Calculated properties

Within GFN1-xTB (tight binding), InAl2P3 in #44 is found to have a G_VRH of 32.08 GPa and a Young's modulus (Voigt–Reuss–Hill average) of 83.37 GPa.
Within PET-OMAD-S (machine-learned potential), CsInS2 in I-42d is found to have a G_VRH of 9.03 GPa, a Young's modulus (Voigt–Reuss–Hill average) of 24.17 GPa, a single-crystal elastic constant C11 of 60.62 GPa, a single-crystal elastic constant C12 of 26.43 GPa, a single-crystal elastic constant C13 of 17.02 GPa and a single-crystal elastic constant C33 of 21.31 GPa.
Within PET-OMat-S (machine-learned potential), Ge3C in #8 is found to have a G_VRH of 54.00 GPa, a Young's modulus (Voigt–Reuss–Hill average) of 133.7 GPa, a Hill-averaged Poisson ratio of 0.238, an isotropic aggregate VP of 5.363 km/s, a S-wave velocity of the polycrystalline material of 3.146 km/s and a θD from the mean sound velocity of 400.0 K.
Within DFT (LDA), Sc2AlN3 in #164 is found to have a G_VRH of 164.3 GPa, a Young's modulus (Voigt–Reuss–Hill average) of 399.6 GPa, a single-crystal elastic constant C11 of 468.1 GPa, a single-crystal elastic constant C12 of 129.1 GPa and a single-crystal elastic constant C13 of 102.2 GPa.
Within PBEsol+SOC, Pb2SnTiO6 in #225 (at 3 GPa) is found to have a G_VRH of 45.13 GPa, a Young's modulus (Voigt–Reuss–Hill average) of 125.5 GPa, a single-crystal elastic constant C11 of 318.7 GPa, a single-crystal elastic constant C12 of 125.7 GPa and a single-crystal elastic constant C44 of 25.62 GPa.
Within EAM (force field), TaW in #221 is found to have a G_VRH of 103.2 GPa, a Young's modulus (Voigt–Reuss–Hill average) of 271.1 GPa, a relative energy vs. the Imma polymorph of 22.61 meV atom⁻¹, a Hill-averaged Poisson ratio of 0.314, an isotropic aggregate VP of 4.590 km/s and a S-wave velocity of the polycrystalline material of 2.390 km/s.
Within Stillinger-Weber (force field), Cd6Se3TeS2 in #3 is found to have a G_VRH of 19.06 GPa, a Young's modulus (Voigt–Reuss–Hill average) of 51.38 GPa, a Hill-averaged Poisson ratio of 0.348, an isotropic aggregate VP of 3.773 km/s, a S-wave velocity of the polycrystalline material of 1.823 km/s and a θD from the mean sound velocity of 204.3 K.
Within Stillinger-Weber (force field), HgZn2STe2 in #156 is found to have a G_VRH of 22.73 GPa, a Young's modulus (Voigt–Reuss–Hill average) of 61.39 GPa, a single-crystal elastic constant C11 of 104.6 GPa, a single-crystal elastic constant C12 of 56.82 GPa, a single-crystal elastic constant C13 of 48.54 GPa and a single-crystal elastic constant C33 of 100.3 GPa.